| compound | system | functional | remark | result |
|---|---|---|---|---|
| amorphous In-Ga-Zn-O (In:Ga:Zn = 4:2:3) | O atom (bonded to 1 In, 1 Ga and 1 Zn; 2.92 Å from the defect) at interstitial H (charge +1; as a hydroxyl; nearest metals Zn at 2.3 Å, Zn at 2.4 Å, In at 2.7 Å, In at 2.8 Å and Ga at 2.9 Å) | LAK on r²SCAN geometries | such values missed their lab check; a learned potential made the glass; the structure isn't a minimum in HSE06; includes a lasting rearrangement of the glass | C_Q (e²qQ/h) of ¹⁷O 4.91 MHz |
| CoCl2(10-14) | reaction Co* + 2 Cl* + 2 NH3(g) → Co vacancy + CoCl2(NH3)2(g) at a top Co atom (originally bonded to 5 Cl), 1.49 nm² cell | HSE06-D3(BJ)//r²SCAN+rVV10 | not checked against measurements; another spin state is close in energy | overall energy of reaction per atom etched 0.72 eV |